Computed values

When BaCrF6 (C2/m) is calculated with r2SCAN+U, the site moments (Cr) is 1.62 μB.

When orthorhombic Ga<sub>3</sub>Cu<sub>2</sub>Zr<sub>2</sub> (Cmcm, #63) is calculated with r2SCAN, the nearest neighbours (Cu–Ga) is 2.38 Å and the nearest neighbours (Zr–Ga) is 2.85 Å.

When C2H2N8O3Pb (C2/c) is calculated with r2SCAN+rVV10, the electron mass (at 3° from c) is 1.6 m_e, the electron mass (at 3° from the normal to the bc plane) is 3.7 m_e and the electron mass (along b) is 4.8 m_e.

When Ba3Pt4In2 (C2/m) is calculated with r2SCAN, the reflectance (450 nm) is 45 %, the reflectance (550 nm) is 43 %, the reflectance (633 nm) is 45 % and the reflectance (650 nm) is 45 %.